Computed values

Q: What does r2SCAN+rVV10 give for the (100) surface of rock-salt YS (Fm-3m)?
A: The surface energy per unit area is 0.82 J m⁻².

Q: What does DFT (r2SCAN) give for the (211) surface of USi3 (Pm-3m)?
A: The surface energy per unit area is 1.76 J m⁻².

Q: What does DFT (r2SCAN) give for the B4 Os1 W1(20-21) surface (No. 187)?
A: The surface energy per unit area is 3.04 J m⁻².

Q: What does DFT (r2SCAN) give for the Cr1 N3 Th2(001) surface (No. 71)?
A: The surface energy per unit area is 1.48 J m⁻².

Task: estimate the r2SCAN+D4 result for the Cd1 I1(110) surface (No. 12).
Answer: surface energy per unit area 0.16 J m⁻²

Q: What does DFT (r2SCAN) give for the Ac1 Al1 Ge1(100) surface (No. 74)?
A: The surface energy per unit area is 0.98 J m⁻².

Task: estimate the r2SCAN+rVV10 result for the (001) surface of ZnMo3S4 (P1).
Answer: surface energy per unit area 0.51 J m⁻²

Task: estimate the DFT (r2SCAN) result for the (110) surface of OsPtSi (Pnma).
Answer: surface energy per unit area 2.20 J m⁻²

Q: What does r2SCAN+rVV10 give for the MAB phase Mo<sub>2</sub>AlB<sub>2</sub>(130) surface?
A: The surface energy per unit area is 2.82 J m⁻².

Task: estimate the DFT-PBE result for the Bi2 Th1(001) surface (No. 129).
Answer: surface energy per unit area 0.52 J m⁻²

Task: estimate the r2SCAN+rVV10 result for the (20-1) surface of Cs2Ag3Te2F (C2/m) (remark: perhaps lowered by a distortion).
Answer: surface energy per unit area 0.40 J m⁻²

Q: What does DFT-PBE give for the Pt1 W1(011) surface (No. 51)?
A: The surface energy per unit area is 2.45 J m⁻².

Task: estimate the DFT-PBE result for the (211) surface of YPd (Pm-3m).
Answer: surface energy per unit area 1.10 J m⁻²

Task: estimate the DFT (r2SCAN) result for the Co1 La1 O6 Ra3(12-32) surface (No. 167) (no spin).
Answer: surface energy per unit area 0.83 J m⁻²

Task: estimate the DFT-PBE result for the Cs1 Pt2 Sn1(0001) surface (No. 166).
Answer: surface energy per unit area 0.18 J m⁻²

Task: estimate the r2SCAN+rVV10 result for the (10-11) surface of LaPt4B (P6/mmm).
Answer: surface energy per unit area 1.84 J m⁻²

Q: What does r2SCAN+rVV10 give for the Cu1 I1 O2 Ra2(0001) surface (No. 166)?
A: The surface energy per unit area is 0.50 J m⁻².

Task: estimate the DFT (r2SCAN) result for the body-centered cubic gold(001) surface.
Answer: surface energy per unit area 1.13 J m⁻²
Experiment gives Au (Fm-3m) a mean surface energy of 1.41 J/m² (near melting point).

Task: estimate the DFT (r2SCAN) result for the Ga2 O7 Sc2 Zn1(10-11) surface (No. 160).
Answer: surface energy per unit area 1.30 J m⁻²

Task: estimate the r2SCAN+rVV10 result for the full-Heusler Ru<sub>2</sub>TiSi(311) surface.
Answer: surface energy per unit area 3.48 J m⁻²

Task: estimate the DFT (r2SCAN) result for the (10-11) surface of Li2La3Rh7 (R-3m).
Answer: surface energy per unit area 1.43 J m⁻²

Q: What does DFT (r2SCAN) give for the N2 Os1 Re4 Ti1(0001) surface (No. 187) (another cut)?
A: The surface energy per unit area is 3.09 J m⁻².

Task: estimate the r2SCAN+rVV10 result for the Ni1 Re1 Zr2(111) surface (No. 225).
Answer: surface energy per unit area 2.36 J m⁻²

Q: What does r2SCAN+rVV10 give for the Ca3 H2 La8 N9(100) surface (No. 2)?
A: The surface energy per unit area is 0.95 J m⁻².